First-principles data

According to ωB97X-D3(BJ), MoO₂Cl₂ + SiHCl → MoO₂(SiHCl₂)Cl (insertion, gas phase) (remark: a species has a lower, rearranged form) has a Mo···Cl distance for the cleaved bond in the product of 3.66 Å, a MBO(Mo···Cl) for the cleaved bond in the product of 0.05, a newly formed Mo–Si bond distance in the product of 2.54 Å, a BO_Mayer(Mo–Si) of the new bond in the product of 0.89, a newly formed Si–Cl bond distance in the product of 2.04 Å and a BO_Mayer(Si–Cl) of the new bond in the product of 1.18.
According to ωB97X-D3(BJ), the product complex of the gas-phase ligand exchange MoO2Cl2 + In(CH3)3 → MoO2(CH3)Cl + In(CH3)2Cl (singlet) has a d(Mo–Cl) for the bond broken by the reaction of 2.70 Å, a Mayer bond index of the Mo-Cl bond that the reaction cleaves of 0.53, a d(In–C) for the bond broken by the reaction of 4.34 Å, a Mayer bond index of the In-C bond that the reaction cleaves of 0.00, a Mo–C distance (bond formed in the reaction) of 2.11 Å and a bond order (Mayer) of the Mo–C bond formed on going from reactants to products of 1.10.